PtZr₃Si₄ (Pm, monoclinic) was studied in PBEsol, where its volume per atom equals 16.9 Å³/atom.

ordered W₀.₅Mo₀.₅O₃ (P2₁/m, monoclinic) (-1% uniaxial deformation along [001]) was studied in rev-vdW-DF2, where its computed minimum direct energy gap equals 1.996 eV.